* Ga substituting for one Al atom at a depth of 2.7 Å in Al-terminated γ-TiAl(110), reference cell for Miller indices: 4 atoms: rev-vdW-DF2 height of Ga above the clean surface's top atoms -2.75 Å, displacement of Ga from the lattice site 0.01 Å, distance from Ga to the nearest Al 2.74 Å, distance from Ga to the nearest Ti 2.83 Å, Bader charge of Ga -1.21 e, largest displacement of a host atom 0.01 Å
* Ga in place of one Si atom 0.6 Å below the Si-terminated hexagonal MoSi2(10-11) surface: rev-vdW-DF2 height of Ga above the clean surface's top atoms -0.39 Å, displacement of Ga from the lattice site 0.19 Å, distance from Ga to the nearest Si 2.60 Å, distance from Ga to the nearest Mo 2.66 Å, Bader charge of Ga 0.11 e, largest displacement of a host atom 0.06 Å
* Ga_Pt in Pt(111) (site depth 2.3 Å): rev-vdW-DF2 height of Ga above the clean surface's top atoms -2.20 Å, displacement of Ga from the lattice site 0.10 Å, distance from Ga to the nearest Pt 2.70 Å, Bader charge of Ga 0.97 e, largest displacement of a host atom 0.07 Å
* Ga substituting for one Mo atom in the outermost plane of stepped Mo(321): rev-vdW-DF2 height of Ga above the clean surface's top atoms 0.15 Å, displacement of Ga from the lattice site 0.15 Å, distance from Ga to the nearest Mo 2.72 Å, Bader charge of Ga -0.24 e, largest displacement of a host atom 0.07 Å
* RhAl(110) slab with one Ga atom substituted at the Rh site 2.3 Å below its Al/Rh-terminated surface: rev-vdW-DF2 height of Ga above the clean surface's top atoms -1.91 Å, displacement of Ga from the lattice site 0.34 Å, distance from Ga to the nearest Rh 2.64 Å, distance from Ga to the nearest Al 2.67 Å, Bader charge of Ga -0.21 e, largest displacement of a host atom 0.37 Å
* Ga in place of one Nb atom 1.2 Å below the Si-terminated NbSi2(10-12) surface: rev-vdW-DF2 height of Ga above the clean surface's top atoms -0.54 Å, displacement of Ga from the lattice site 0.72 Å, distance from Ga to the nearest Si 2.73 Å, distance from Ga to the nearest Nb 3.12 Å, Bader charge of Ga 0.21 e, largest displacement of a host atom 0.82 Å
* single Ga-for-Co substitution 0.1 Å under the mixed Co–Si termination of CoSi(100): rev-vdW-DF2 height of Ga above the clean surface's top atoms 0.61 Å, displacement of Ga from the lattice site 0.69 Å, distance from Ga to the nearest Si 2.51 Å, distance from Ga to the nearest Co 2.77 Å, Bader charge of Ga 0.17 e, largest displacement of a host atom 0.17 Å